[r2SCAN+U] MnThO3 (Pnma): V/N = 13.2 Å3/atom